compound; symmetry; functional; wavelength (dip in reflectance) [nm]; reflectance (dip in reflectance) [%]
Ni3Zn3Ge; R-3m, #166; r²SCAN; 400; 28
HfZrPt4Al2; P-6m2, #187; r²SCAN; 560; 35
ScRhAuZn; F-43m, #216; r²SCAN; 540; 39
IrSn2; Fm-3m, #225; r²SCAN; 450; 39
SrCaPd2Al4; Amm2; r²SCAN; 520; 42
MgCu2-type ThRu2; -; r²SCAN; 410; 56
SrNiIrZn; R3m, #160; r²SCAN; 450; 42
MnFe8; I4/mmm; r²SCAN; 410; 52
YHfRh; Pnma, #62; r²SCAN; 500; 41
Ba3LaZn4; P4/mmm, #123; r²SCAN; 740; 56
ScMgAuIn; F-43m, #216; r²SCAN; 570; 39
YIr2GaSi; P4/nmm; r²SCAN; 550; 44
ScNi4Zn; F-43m, #216; r²SCAN; 390; 42
YSc2Ru3; P4/mmm, #123; r²SCAN; 660; 36
La2PdPt4Sb3; P-4m2, #115; r²SCAN; 420; 39
Y2AcS4; Cmcm; r²SCAN; 660; 8
Ca2Pd4Sb3As; P-4m2; r²SCAN; 460; 26
Ta2NbW3Mo6; Immm, #71; r²SCAN; 540; 52
TiCoRhGe; F-43m, #216; r²SCAN; 460; 50
BaRh2Zn2; I4/mmm, #139; r²SCAN; 720; 46
Sc3Mg2Pd3; Immm, #71; r²SCAN; 410; 27
Sr3Pt8Sn; R3m, #160; r²SCAN; 740; 52
Au8Zn; Immm, #71; r²SCAN; 460; 38
ikunolite (Bi4S3); -; r2SCAN+rVV10; 650; 39